First-principles data

Ti<sub>2</sub>Si [P4/nmm] by r²SCAN → volume per atom 15.7 Å³/atom
Pb<sub>2</sub>SnSSe<sub>2</sub> [P-3m1] by LDA → volume per atom 26.7 Å³/atom